First-principles data

Formula; Symmetry; Case; Method; Remark; ⟨vF⟩ [10⁵ m/s]
HfAlS2; R-3m; -; MS1; doubtful; 5.677
L1₂-ordered Pt3Ag; -; uniaxially strained by +1% along [110]; WC; -; 4.161